Computed values

| crystal | space group | system | method | remark | result |
|---|---|---|---|---|---|
| beta-Si3N4 | P63/m | Ta on Si's site, charge 0, spin 1/2, about Cs symmetry, nucleus: Si with 4 N at 1.69 to 1.74 Å, 3.04 Å from the atom with the most spin, mean of 2 alike | DD-PBE0 on HSE06 geometries | - | ∫(ρ↑ − ρ↓) dV over the atom's Voronoi cell 0.012 electrons |
| reduced-density amorphous InGaZnO<sub>4</sub> (ρ = 4.75 g cm⁻³) | - | Zn atom (bonded to 3 O; 3.69 Å from the defect) at interstitial H (charge -1; as a hydroxyl; nearest metals Ga at 2.3 Å, Zn at 2.4 Å, In at 2.6 Å, Zn at 2.9 Å and In at 3.0 Å) | HSE06 on r²SCAN geometries | such values missed their lab check; a learned potential made the glass; metals trap two of the electrons, and in HSE06 such forms are almost never as stable as charge +1 | zinc-67 quadrupolar coupling C_Q 49.6 MHz |
| gas-phase dissociative ionization e⁻ + MgCl(OtBu) → Mg(OtBu) + Cl⁺ + 2 e⁻ | - | - | PBE0-D3(BJ)//ωB97X-D3(BJ) | not checked against measurements | thermochemical threshold E<sub>th</sub>(0 K) 17.63 eV |
| hydroxylated monoclinic ZrO2(-111), with 4.5 bridging OH per nm² | - | surface O atom (bonded to 2 H and Zr; donating an H bond to O; 0.9 Å above the adsorbate-free surface's top heavy atom) beside reacted hexafluoroacetylacetone (enol) (split into C5HF6O2 (on Zr) and H (on O)), coverage 0.75 per nm² | HSE06 ΔSCF on r²SCAN+rVV10 geometries | its lab check passed, but had no case like this; other products may be lower | O 1s BE (vs. E<sub>vac</sub> of the adsorbate-free surface, one-point calibration to experiment) 538.83 eV; E<sub>B</sub>(O 1s) − E<sub>B</sub>(substrate O 1s) 4.20 eV |
| a-HfO<sub>2</sub> with an OH site density of 6.7 sites/nm² | - | reaction O-H* + AlMe3 → O-AlMe2* + CH4 (AlMe3 = trimethylaluminium), 1.19 nm² cell | r²SCAN+rVV10 | one patch of a glass that a learned potential made | length of the new Al-O bond in the product 1.82 angstrom |
| a 2-atom Pd cluster on Cu(111) | - | lowest form found, unreacted with the surface | r²SCAN+rVV10 | this method missed its lab check | energy released per atom when isolated adatoms aggregate into the cluster (positive if exothermic) 0.18 eV; E<sub>detach</sub> (one atom to an isolated adatom) 0.37 eV; average binding energy per atom of the supported cluster, free-atom reference (positive = bound) 3.73 eV |
| a-SiO<sub>2</sub> with an OH site density of 4.1 sites/nm² | - | MoO2Br2 adsorbed on a full inhibitor layer of (dimethylamino)trimethylsilane (bound by SiMe3(NMe2) + H* → SiC3H9* + C2H7N; 2.8 per nm²), 1.45 nm² cell, gas at 10 Pa | transition-state theory on rev-vdW-DF2//r²SCAN+rVV10 | not checked against measurements; one patch of a glass that a learned potential made; the slab has a lower form; with estimated vibrations | log10 of the equilibrium fractional coverage by the intact molecule at 400 °C, ignoring reactions -11.2 |
| 3C-silicon carbide | - | K substitutional on Si, charge +1, 2 unpaired electrons, no free-carrier scattering | HSE06 (partly with r²SCAN force constants) + T-matrix and Boltzmann transport | the same calculation in r2SCAN missed its lab check on dopants that give free carriers; the defect's scattering is probably a little low; leaves out scattering by the defect's spin or reorientation; may not be converged in the phonon mesh | defect concentration at which κ<sub>latt</sub>(300 K) is 10% below its defect-free value 1.9e+18 cm^-3; defect concentration at which κ<sub>latt</sub>(300 K) is 50% below its defect-free value 4.9e+19 cm^-3 |
| aqueous conversion of [Fe(NO2)(H2O)5]²⁺ (pentagonal bipyramidal, sextet, ligand bound by 2 O) to [Fe(NO2)(H2O)4]²⁺ (octahedral, sextet, ligand bound by 2 O) | - | balanced by liquid water; ligand, in any protonation state: nitrite | PBE0-D3(BJ)/SMD//B3LYP-D4 with no outer waters | not checked against measurements | standard Gibbs energy change (ΔG°, 25 °C) 13.6 kJ mol⁻¹ |
| CHC adsorbed on Rh(111) precovered with 6.0 CO per nm² | - | 1.01 nm² cell | rev-vdW-DF2 | - | minimum adsorbate–surface C–Rh distance 1.93 angstrom; length of the C–C bond in the adsorbed state 1.37 angstrom; d(C–H) in the adsorbate 1.09 angstrom |
| the gas-phase dissociation SnBrI3 → SnI3 + Br | - | - | B2GP-PLYP-D3(BJ)//ωB97X-D3(BJ) | not checked against measurements | BDE(0 K) 2.84 eV |
| H-covered Si(001)-2×1, with one P atom just under the site | - | reaction Ge2H6(g) + H* → GeH3* + GeH4(g) (exchange with a surface group; the two bonds swap partners) at a surface Si atom, 2.36 nm² cell | r²SCAN+rVV10 | - | zero-point energy correction to the adsorption energy before reaction 0.03 eV; change in zero-point energy from the separated reactants to the separated products -0.02 eV |
| reaction Co(acac)3(g) + 2 SiH3CH3(g) → CoSi2(s) + 2 CH3CCH(g) + 3 CH2CO(g) + C2H4(g) + 3 CO(g) + 15/2 H2(g) | - | acac: acetylacetonate | RPBE//rev-vdW-DF2 | this method missed its lab check, putting depositions too far uphill | reaction energy without zero-point or thermal corrections 11.32 eV; reaction Gibbs energy at 200 °C with all gaseous species at partial pressures of 1 bar 0.15 eV; reaction Gibbs energy at 300 °C with all gaseous species at partial pressures of 1 bar -1.81 eV; reaction Gibbs energy at 400 °C with all gaseous species at partial pressures of 1 bar -3.78 eV |
| the reaction Ru(chd)(CO)3* → Ru(chd)(CO)2* + CO* on Ru(0001) | - | chd: 1,3-cyclohexadiene | optB88-vdW//rev-vdW-DF2 | this method puts whole depositions too far uphill | energy change of the surface reaction, each species adsorbed on its own -0.64 eV |
| one adsorbed Mo atom on an Zn(0001) substrate | - | - | transition-state theory on r²SCAN+rVV10 | this method missed its lab check on barriers; functionals disagree on its spin | single-path hopping rate in the most favorable direction at 25 °C 71000 s⁻¹; single-path hopping rate in the most favorable direction at 100 °C 3.6e+06 s⁻¹; single-path hopping rate in the most favorable direction at 250 °C 3.1e+08 s⁻¹; single-path hopping rate in the most favorable direction at 400 °C 3.6e+09 s⁻¹ |
| gas-phase dissociative electron attachment e⁻ + HCOF → FCO⁻ (much stretched) + H | - | - | CCSD(T)//ωB97X-D3(BJ) | not checked against measurements | thermochemical threshold E<sub>th</sub>(0 K) 1.93 eV |
| bare RuAl(110) | - | surface Ru atom (bonded to 6 Al and 4 Ru, and to Cl of the adsorbate; 0.1 Å above the adsorbate-free surface's top heavy atom; one of 2 alike) beside intact adsorbed BCl3, coverage 1.00 per nm² | RPBE ΔSCF on r²SCAN+rVV10 geometries | its lab check passed, but had no case like this; its calibration, in a metal, may not carry over; at best metastable, as a reacted form is lower | Ru 3d5/2 BE (vs. E<sub>F</sub>, one-point calibration to experiment) 278.71 eV |
| the gas-phase protolysis CuCl + (CH3)2NNH2 → Cu(CH3N(CH3)NH) + HCl | - | - | r²SCAN-D4//ωB97X-D3(BJ) | the same calculation in ωB97M-V missed its lab check on transition metals' reaction enthalpies | H(products) − H(reactants) at 298 K 80.6 kJ mol⁻¹ |
| Al(CH<sub>3</sub>)<sub>2</sub>Cl<sub>2</sub>* + Rh(CO)<sub>2</sub>* -> Rh(CH<sub>3</sub>)(CO)<sub>2</sub>* + Al(CH<sub>3</sub>)Cl<sub>2</sub>* on Al/Rh-terminated RhAl (110) | - | - | rev-vdW-DF2 | this method missed its lab check; the saddle is only one stage's, and another may be higher; DFT didn't follow the whole path; the saddle is mainly another motion than the bond's breaking | E<sub>act</sub> vs. separately adsorbed reactants 0.78 eV |
| titanium adatom on free-standing monolayer hexagonal BN | - | - | rev-vdW-DF2 | the electrons may not be bound; the conduction band edge is a weakly bound state; such values missed their lab check | (0/-1) level's depth below the conduction band minimum -0.27 eV |
| clean W(100) | - | one impact of a neutral 25 eV He atom, incident along the normal, on a line that passes 0.70 Å from W at the top and 1.64 Å from W 1.5 Å below the top, slab at 0 K | r²SCAN molecular dynamics | not checked against measurements; one trajectory, not a mean | outgoing kinetic energy of the scattered helium projectile 23.93 eV; ratio of outgoing to incoming kinetic energy for scattered helium 95.7 %; polar emission angle of reflected helium, measured from the target normal 47 degrees; angle between the incident and final velocities of the scattered He 133 degrees |
| bare MgO(100) | - | C atom (bonded to H, N and 2 C; one of 2 alike) of intact adsorbed SiH3(NiPr2), coverage 0.71 per nm² | HSE06 ΔSCF on r²SCAN+rVV10 geometries | its lab check passed, but had no case like this | C 1s BE (vs. E<sub>vac</sub> of the adsorbate-free surface, one-point calibration to experiment) 289.83 eV |
| Si-Si scission by OH⁻(aq) (Si model cluster: Si(OH)F<sub>2</sub>-SiH<sub>3</sub>) | - | 3 further explicit waters, etchant at 1 mol/L, associative path | LC-ωPBE-D3(BJ)/SMD//B3LYP-D4 | this method missed its lab check | ΔG(separated reactants → reactant complex) at 25 °C -25.9 kJ mol⁻¹; G<sub>rel</sub> of the 1st TS (Si–O formation with 2-fold H transfer, 25 °C, separated reactants as reference) 24.0 kJ mol⁻¹; G(adduct intermediate) − G(separated reactants) at 25 °C -44.9 kJ mol⁻¹; free energy of the second transition state (Si–Si bond breaking with hydrogen transfer) with respect to the isolated reactants at 25 °C 20.5 kJ mol⁻¹; Gibbs free energy of the product complex relative to the separated reactants at 25 °C -151.5 kJ mol⁻¹ |
| TiO<sub>2</sub> (anatase) | - | (001) film at -2% biaxial strain, space group I41/amd, the ideal anatase cell's axes a ≤ b, single domain at 0 K and fixed strain | DFT-PBEsol | the same calculation in r2SCAN+rVV10 missed its lab check | mean static relative permittivity 37.9; static relative permittivity along the film normal 29.1; static dielectric constant ε<sub>0</sub> in the a direction 42.3; static dielectric constant along b 42.3; zero-frequency relative permittivity for E ∥ c 29.1 |
| interstitial hydrogen in amorphous indium gallium oxide (In:Ga = 1:2) | - | 180-atom sample no. 3, Fermi level at the conduction band minimum, against ½H2 | HSE06 (relaxed in HSE06) | a learned potential made the glass; the activation energy is too high, to judge by measurements | sum of the lowest formation energy and the long-range migration barrier, charge +1 0.46 eV |
| Al(CH<sub>3</sub>)<sub>3</sub>* + IrCl(CO)<sub>3</sub>* -> Al(CH<sub>3</sub>)<sub>3</sub>Cl* + Ir(CO)<sub>3</sub>* on Al/Ir-terminated IrAl (110) | - | - | rev-vdW-DF2 | this method puts whole depositions too far uphill; a bond is so stretched that an adsorbate may be little more than its pieces | energy change of the surface reaction, each species adsorbed on its own -0.10 eV |
| zincblende indium arsenide | F-43m | Er substitutional on In, neutral | r²SCAN + T-matrix and Boltzmann transport | this method missed its lab check; the host's gap nearly or wholly closes in this functional | phononic thermal conductivity at 300 K with 1 × 10¹⁷ defects per cubic centimeter 24.1 W m⁻¹ K⁻¹; lattice thermal conductivity (LTC) with 1 × 10^18 defects/cm^3 at T = 300 K 23.8 W m⁻¹ K⁻¹; phonon contribution to the thermal conductivity at 300 K with 1 × 10¹⁹ defects per cm³ 21.1 W m⁻¹ K⁻¹; k<sub>ph</sub> (300 K, defect conc. 1e20 cm⁻³) 13.7 W m⁻¹ K⁻¹; κ<sub>ph</sub> (T = 300 K, n<sub>def</sub> = 1 × 10²¹ cm⁻³) 6.78 W m⁻¹ K⁻¹ |
| fluorine substituting for oxygen in amorphous indium gallium zinc oxide (In:Ga:Zn = 2:1:1) | - | at an O site originally bonded to Zn at 1.91 Å, Zn at 1.95 Å, In at 2.18 Å, In at 2.28 Å | DFT-HSE06 | a learned potential made the glass; not checked against measurements; one site in one model | reaction energy ΔE for V_O (charge 0) + ½F<sub>2</sub> → filled site (charge +1) with E<sub>F</sub> at the conduction band minimum (negative if favourable) -4.77 eV; reaction energy ΔE for V_O (charge +2) + ½F<sub>2</sub> → filled site (charge +1) with E<sub>F</sub> at the conduction band minimum (negative if favourable) -4.55 eV |
| gas-phase dissociative ionization e⁻ + ZrCl3(acac) → ZrCl3 + acac⁺ (rearranged) + 2 e⁻ | - | acac: acetylacetonato | B2GP-PLYP-D3(BJ)//ωB97X-D3(BJ) | not checked against measurements | thermochemical threshold E<sub>th</sub>(0 K) 13.69 eV |
| Mo(110) surface with a 1/2 ML (2×1) oxygen overlayer in threefold sites | - | C atom (bonded to 3 H and O; C-O 1.45 Å; one of 2 alike) of intact adsorbed Hf(OMe)4, coverage 0.89 per nm² | r²SCAN on r²SCAN+rVV10 geometries | - | Bader charge on C in the ground state 0.37 e; C Bader charge (core-hole state, incl. hole charge) -0.66 e; adsorbate's uptake of Bader electrons in response to core ionisation (overstates the charge transfer) 0.38 |
| CaNi<sub>2</sub>Ge<sub>2</sub> | I4/mmm | r2SCAN structure | r²SCAN + SOC + Boltzmann transport with a constant mean free path | not checked against measurements | transverse orbital magnetoresistance ratio averaged over three axes for field times mean free path of 100 T nm 1.0 %; transverse orbital magnetoresistance ratio averaged over three axes for field times mean free path of 1000 T nm 32 %; longitudinal orbital magnetoresistance Δρ/ρ at Bℓ = 100 T nm, averaged over three axes 0.56 %; longitudinal orbital magnetoresistance Δρ/ρ at Bℓ = 1000 T nm, averaged over three axes 15 % |
| fcc platinum | - | B diffusing interstitially, path: the lowest for long-range travel | RPBE | the same calculation in PBEsol missed its lab check | lowest principal value of the elastic dipole difference, saddle point minus orientation-averaged ground state (positive = expansive) -4.5 eV; ΔP<sub>2</sub> (ΔP<sub>1</sub> ≤ ΔP<sub>2</sub> ≤ ΔP<sub>3</sub>), principal values of the saddle-point elastic dipole minus the orientation-averaged ground-state dipole, positive = expansive 8.4 eV; highest principal value of the activation elastic dipole tensor (saddle point minus orientation-averaged ground state, positive for expansion) 8.4 eV |